Calculated properties

KNaO (P4/nmm, tetragonal) / DFT (r2SCAN) / density 2.67 g/cm³ / energy above competing phases 2 meV/atom / cohesive energy 2.85 eV/atom
Ba2ZnP2 (Ibam) / DFT (PBE) / density 4.63 g/cm³ / cohesive energy 3.30 eV/atom
La5Pd2Pb (I4/mcm, tetragonal) / DFT (r2SCAN) / density 7.64 g/cm³ / energy above competing phases 20 meV/atom / cohesive energy 4.50 eV/atom
half-Heusler LiAlGe / DFT (r2SCAN) / density 3.33 g/cm³ / energy above competing phases -157 meV/atom / cohesive energy 3.37 eV/atom
KSrSb (Pnma, orthorhombic) / DFT (PBE) / density 3.38 g/cm³ / energy above competing phases -43 meV/atom / cohesive energy 2.53 eV/atom
diamond cubic Si (Fd-3m) / DFT (PBE) / density 2.28 g/cm³ / energy above competing phases 0 meV/atom / cohesive energy 4.56 eV/atom [expt.: density = 2.33 g/cm³ (cubic, 298 K), cohesive energy = 109 kcal/mol, or 4.73 eV per atom (298 K)]
SrFe2P4 (I4/mmm, tetragonal) / DFT (PBE) / density 4.54 g/cm³ / energy above competing phases 76 meV/atom / cohesive energy 4.28 eV/atom / states at Fermi level 0.55 per eV per atom
YbYH3 (Fd-3m, cubic) / DFT (r2SCAN) / density 6.24 g/cm³ / energy above competing phases 69 meV/atom / cohesive energy 3.25 eV/atom / states at Fermi level 0.68 per eV per atom
SbO2F (Pnnm, orthorhombic) / r2SCAN+rVV10 / density 5.80 g/cm³ / cohesive energy 4.10 eV/atom
Mn2Co2Ge (R-3m, rhombohedral) / DFT (r2SCAN) / density 8.15 g/cm³ / cohesive energy 4.12 eV/atom / states at Fermi level 0.37 per eV per atom
Fe3TaO6 (P1, triclinic) / r2SCAN+U / density 6.70 g/cm³ / energy above competing phases 14 meV/atom
Co5Se4I2 (P-3m1, trigonal) / r2SCAN+rVV10 / density 6.86 g/cm³ / energy above competing phases 74 meV/atom / cohesive energy 3.73 eV/atom / states at Fermi level 0.41 per eV per atom
CsPaSe3 (Pnma, orthorhombic) / r2SCAN+rVV10 / density 5.82 g/cm³ / energy above competing phases 45 meV/atom / cohesive energy 4.74 eV/atom
GdNi2S (Pnma, orthorhombic) / DFT (r2SCAN) / density 7.84 g/cm³ / energy above competing phases 448 meV/atom / cohesive energy 4.76 eV/atom / states at Fermi level 0.57 per eV per atom
PbS (Pnma, orthorhombic) / r2SCAN+rVV10 / density 7.61 g/cm³ / energy above competing phases 13 meV/atom / cohesive energy 3.75 eV/atom [expt.: PbS (Fm-3m): density = 7.597 g/cm³, cohesive energy = 570 kJ/mol (heats of formation)]
Pb3Te2Se (P-3m1) / r2SCAN+rVV10 / density 8.18 g/cm³ / energy above competing phases 7 meV/atom / cohesive energy 3.38 eV/atom
NiMnO3 (P-31c, trigonal) / r2SCAN+U / density 5.63 g/cm³ / energy above competing phases 37 meV/atom
a-type KCuF3 / DFT (PBE) / density 3.73 g/cm³ / energy above competing phases -34 meV/atom / cohesive energy 3.67 eV/atom
MnAuF5 (P4/mmm, tetragonal) / r2SCAN+U / density 4.65 g/cm³ / energy above competing phases 75 meV/atom / states at Fermi level 0.15 per eV per atom
K2SnBr6 (P1, triclinic) / DFT (PBEsol) / density 3.32 g/cm³ [expt.: K2SnBr6 (phase not stated): density = 3.783 g/cm³]
CaNi4B (P6/mmm, hexagonal) / DFT (PBE) / density 6.28 g/cm³ / energy above competing phases -21 meV/atom / cohesive energy 4.84 eV/atom / states at Fermi level 0.54 per eV per atom
V2O5 (Fdd2, orthorhombic) / r2SCAN+U / density 2.37 g/cm³ / energy above competing phases 51 meV/atom [expt.: V2O5 (rhombic, Pmmn): density = 3.357 g/cm³ (291 K)]
Cu(OH)F (P21/c) / DFT (r2SCAN) / density 4.22 g/cm³ / energy above competing phases -16 meV/atom / cohesive energy 3.80 eV/atom
MgIrB (P6222) / DFT (r2SCAN) / density 9.97 g/cm³ / cohesive energy 5.51 eV/atom / states at Fermi level 0.24 per eV per atom
PuVO3 (Pnma, orthorhombic) / r2SCAN+U / density 9.66 g/cm³ / energy above competing phases -27 meV/atom [expt.: density = 9.39 g/cm³ (orthorhombic)]
Na2Mn2Si2O7 (C2) / DFT (PBEsol) / density 3.15 g/cm³
GdOs2Si2B (P4/mmm, tetragonal) / DFT (PBE) / density 10.99 g/cm³ / energy above competing phases 118 meV/atom / cohesive energy 6.49 eV/atom / states at Fermi level 0.40 per eV per atom
Li2MnFeO4 (P-1, triclinic) / r2SCAN+U / density 4.37 g/cm³
Li8TlPb (R-3m), no spin / DFT (r2SCAN) / density 4.18 g/cm³ / cohesive energy 2.04 eV/atom / states at Fermi level 0.24 per eV per atom
Tl3VO4 (Imm2, orthorhombic) / DFT (PBEsol) / density 7.90 g/cm³
TiV2Ni4Pd3 (Cm, monoclinic) / DFT (r2SCAN) / density 9.15 g/cm³ / energy above competing phases 123 meV/atom / cohesive energy 4.77 eV/atom / states at Fermi level 0.51 per eV per atom
LiBeN (P2_1/c, monoclinic) / DFT (r2SCAN) / density 1.98 g/cm³ / cohesive energy 4.35 eV/atom